DFT results

DFT (r2SCAN) gives a (100)-oriented Hf2Ga2Al surface (Fdd2) (7.0 Å thin film) an electronic density of states near the Fermi level (within about 0.2 eV) of 0.605 states/eV per atom.